{"compound": "Ca2Zn3CdGa2Al2", "space_group": "C2", "method": "r²SCAN+D3(BJ)-ATM", "remark": "doubtful: it includes the strain energy of another functional's geometry", "energy of mixing from CaZn2GaAl and CaCd2GaAl in the Imm2 structure [meV/atom]": 13.29}